r²SCAN gives TiPd4Pt (Cmmm) a shear modulus of elasticity of 78.3 GPa, a modulus of elasticity of 208 GPa, a Poisson's ratio of 0.33, a crystallographic density D_x of 12.4 g cm⁻³, a bulk modulus B of 200 GPa and a universal elastic anisotropy index of 0.64.
r²SCAN gives ScHfCuZn (P4mm) a shear modulus of elasticity of 43.9 GPa, a modulus of elasticity of 116 GPa, a Poisson's ratio of 0.32, a crystallographic density D_x of 8.37 g cm⁻³, a bulk modulus B of 105 GPa and a universal elastic anisotropy index of 1.1.
r2SCAN+rVV10 gives Ag2(SO4)F (C2) a shear modulus of elasticity of 23.3 GPa, a modulus of elasticity of 62.5 GPa, a Poisson's ratio of 0.34, a crystallographic density D_x of 5.50 g cm⁻³, a bulk modulus B of 60.9 GPa and a universal elastic anisotropy index of 1.4.
r²SCAN gives Hf2ZrNi2Rh2As4 (Pm) a shear modulus of elasticity of 62.6 GPa, a modulus of elasticity of 165 GPa, a Poisson's ratio of 0.32, a crystallographic density D_x of 9.74 g cm⁻³, a bulk modulus B of 153 GPa and a universal elastic anisotropy index of 0.21.
r2SCAN+U gives MnW(PO4)2 (P21/m) a shear modulus of elasticity of 32.7 GPa, a modulus of elasticity of 81.2 GPa, a Poisson's ratio of 0.24, a crystallographic density D_x of 4.85 g cm⁻³, a bulk modulus B of 50.2 GPa and a universal elastic anisotropy index of 1.0.
r²SCAN predicts that NaBa3AuO6 (R-3c) has a shear modulus of elasticity of 45.5 GPa, a modulus of elasticity of 117 GPa, a Poisson's ratio of 0.28, a crystallographic density D_x of 6.78 g cm⁻³, a bulk modulus B of 90.4 GPa and a universal elastic anisotropy index of 0.05.
r²SCAN predicts that ZrTa5C5 (C2/m) has a shear modulus of elasticity of 179 GPa, a modulus of elasticity of 445 GPa, a Poisson's ratio of 0.24, a crystallographic density D_x of 13 g cm⁻³, a bulk modulus B of 286 GPa and a universal elastic anisotropy index of 0.21.
r²SCAN gives MgAg2Au2 (C2/m) a shear modulus of elasticity of 32.1 GPa, a modulus of elasticity of 87.8 GPa, a Poisson's ratio of 0.37, a crystallographic density D_x of 12.1 g cm⁻³, a bulk modulus B of 110 GPa and a universal elastic anisotropy index of 1.1.